With r2SCAN, we obtain for AgPaF6 (R-3m) a heat of formation of -3.26 eV atom⁻¹.
Calculations on FeRe2O8 (C2/m) with r2SCAN+U yield a heat of formation of -1.83 eV atom⁻¹.
Calculations on CuCr3V2S8 (Cm) with r2SCAN yield a heat of formation of -1.01 eV atom⁻¹.
With r2SCAN+rVV10, we obtain for K2PdI6 (I4/m) a heat of formation of -0.85 eV atom⁻¹.
In the lab, AuIn2 (Fm-3m) shows a formation enthalpy of -18 kcal/mol (298.15 K). Calculations on AuIn2 (P6_3/mmc) with PBE yield a heat of formation of -0.05 eV atom⁻¹.
With r2SCAN+D4, we obtain for tetragonal LuO(OH) a heat of formation of -2.88 eV atom⁻¹.
With r2SCAN, we obtain for ScRh3B (Pm-3m) a heat of formation of -0.80 eV atom⁻¹.
Calculations on CoO2 (I-42d) with r2SCAN+U yield a heat of formation of -0.64 eV atom⁻¹.